DFT results

r2SCAN gives the C–C complex (CO–CO) in baddeleyite (ZrO2) (charge 0, on the O site with 4 Zr at 2.15 to 2.27 Å and the O site with 3 Zr at 2.05 to 2.16 Å) a Zr Bader charge (mean of 2 atoms, 2.1 Å from defect centre) of 2.43 e, a Bader charge on a single O atom at 2.7 Å from the defect centre of -1.35 e, a Bader charge on a single Zr atom at 2.8 Å from the defect centre of 2.62 e, a Bader charge of one O atom 2.9 Å from the defect center (lower value of the 2 types at that distance) of -1.36 e, a Bader charge on a single O atom at 2.9 Å from the defect centre, the higher of 2 distinct values there of -1.30 e and a Bader charge on a single O atom at 3.0 Å from the defect centre of -1.36 e.
r2SCAN predicts that vacancy-assisted Zr migration in W2C in P-31m (on W's site, paired with a vacancy of W) has a Bader charge on Zr in the most stable configuration of 1.64 e, a magnetic moment of the zirconium atom in the minimum-energy configuration of 0 μ_B, a ground-state relaxation volume of 1.1 Å³ and a minimum Zr-C distance in the ground state of 2.19 Å.
r2SCAN predicts that the P–P complex (PSi–PSi) in zircon (ZrSiO4) (charge 0) has a Bader charge on a single Zr atom at 3.3 Å from the defect centre of 2.69 e, a Bader charge on a single O atom at 3.6 Å from the defect centre of -1.43 e, a Bader charge on a single Zr atom at 3.6 Å from the defect centre of 2.75 e, a Bader charge on a single Si atom at 4.0 Å from the defect centre of 3.14 e, a Bader charge on a single O atom at 4.1 Å from the defect centre of -1.49 e and an O Bader charge (mean of 2 atoms, 4.4 Å from defect centre) of -1.46 e.
r2SCAN predicts that the Si–Zr complex (SiY–ZrY) in C-type Y2O3 (charge -2, on the Y site with 6 O at 2.25 to 2.33 Å and the Y site with 6 O at 2.28 Å, atom: Zr with 6 O at 1.95 to 2.26 Å, part of the defect) has a QTAIM atomic charge of Zr in the ground state of 2.59 e.